r2SCAN gives HfMnGe (I4/mmm) a heat of formation of -0.57 eV atom⁻¹.

r2SCAN gives Sr2Au2Al (C2/m) a ρλ along the worst axis of 37.9 ×10⁻¹⁶ Ω m².

r2SCAN gives Y5Te (Cm) a bare plasma frequency ω_pl of 1.62 eV, a Fermi-surface rms average of v_F of 2.24 ×10⁵ m/s, a bulk resistivity × electron mean free path of 46.4 ×10⁻¹⁶ Ω m², a smallest intraband plasma frequency of 1.02 eV, an ω_p,max of 2.08 eV and a ρλ along the most favorable axis of 30.5 ×10⁻¹⁶ Ω m².

r²SCAN+U shifted to the HSE06 gap predicts that BiMgCrO5 (P21/c) has a static index of refraction (electronic only) of 2.23, a high-frequency dielectric constant of 4.97, a n at 589 nm of 2.65, a long-wavelength birefringence of 0.309, an optical birefringence at 589 nm of 0.795 and a direct absorption edge (α = 1 μm⁻¹) of 1.85 eV.